Calculated properties

Co9TiTa2 (R3m) was studied in EAM (force field), where its mean atomic volume equals 12.4 Å3/atom.
AuNiSn (P-62m) was studied in MACE-MPA-0 (machine-learned potential) (remark: without LO-TO splitting), where its ω_max(Γ) equals 175 cm^-1.
GaIn5Cu2P4S4 (I-42m) was studied in MACE-MPA-0 (machine-learned potential), where its mean atomic volume equals 23.5 Å3/atom.
Within PBEsol, AlAuZn2 (P4/mmm) is found to have a K0 of 107 GPa.
Within HSE06+D3, α-CO (P213) (at 2 GPa) is found to have a theoretical Eg of 7.52 eV.
Within GFN1-xTB (tight binding), FeSi-type CoSi (+3% equibiaxial strain in (110)) is found to have an E_strain of 16.98 meV per atom and a mean biaxial stress (tension positive) of 7.369 GPa.
MoTi2Ge6 (C222) (+0.5% equibiaxial strain in (001)) was studied in SevenNet-l3i5 (machine-learned potential), where its mean atomic volume equals 16.1 Å3/atom.
Within MGGAC, Ga2Mn2Si (P-3m1) (-1% equibiaxial strain in (0001)) is found to have a magnetic moment per atom of 0.93 μB per atom.